Calculated properties

wurtzite GaN (space group P63mc), Ge on N's site, charge +1, spin 1, about C3v symmetry, nucleus: Ga with 4 N at 1.94 to 1.97 Å, 3.69 Å from the atom with the most spin, mean of 6 alike; DD-PBE0 on HSE06 geometries (remark: the isotropic part lacks core polarization); ⁶⁹Ga isotropic hyperfine coupling: -4.07 MHz; Ga-69 dipolar hyperfine constant A_dip (A∥ = A_iso + 2A_dip): 0.24 MHz
IGZO (space group P2/m), pair made of an O-site vacancy and a Zn-site vacancy, Ga and Zn ordered in rows, charge +1, spin 1/2, on the O site with 2 Ga and 2 Zn at a mean 1.99 Å, about C1 symmetry, nucleus: Ga with 4 O at 1.84 to 1.96 Å, 3.84 Å from the atom with the most spin; DD-PBE0 on HSE06 geometries (remark: the isotropic part lacks core polarization); ⁶⁹Ga isotropic hyperfine coupling: -8.82 MHz; Ga-69 dipolar hyperfine constant A_dip (A∥ = A_iso + 2A_dip): 0.23 MHz
beta-Ga2O3 (space group C2/m), Si on Ga's site next to a vacancy of Ga, charge -1, spin 1/2, on the Ga site with 4 O at a mean 1.84 Å and the Ga site with 4 O at a mean 1.84 Å, about Cs symmetry, nucleus: Ga with 6 O at 1.91 to 2.12 Å, 2.01 Å from the atom with the most spin; HSE06 (remark: this charge is never the stable one; the isotropic part lacks core polarization); ⁶⁹Ga isotropic hyperfine coupling: -79.3 MHz; Ga-69 dipolar hyperfine constant A_dip (A∥ = A_iso + 2A_dip): 0.73 MHz
gallium arsenide, pair made of a N substitutional on As and a Ga-site vacancy, charge -2, spin 1/2, about C1 symmetry, nucleus: Ga with 4 As at 2.46 to 2.50 Å, 2.47 Å from the atom with the most spin; DD-PBE0 on HSE06 geometries (remark: the isotropic part lacks core polarization); ⁶⁹Ga isotropic hyperfine coupling: 29.2 MHz; Ga-69 dipolar hyperfine constant A_dip (A∥ = A_iso + 2A_dip): 9.62 MHz